Simulation summary

We ran r2SCAN meta-GGA on P-substituted Cu site at the metastable Al-terminal θ-CuAl2(001)–N-terminal WC-type TaN(0001) coincidence-lattice interface (1 solute per 1.08 nm², 3:15 surface unit cell match, twist angle 15°, TaN strain 0.1% and -3.7%) (remark: not checked against measurements; an idealized interface, with no sites tried inside the TaN; the clean interface may be only metastable; a lower structure may exist) and found that its minimum segregation energy over all sites, relative to a substitutional site in bulk CuAl2 (negative if bound) is -1.10 eV.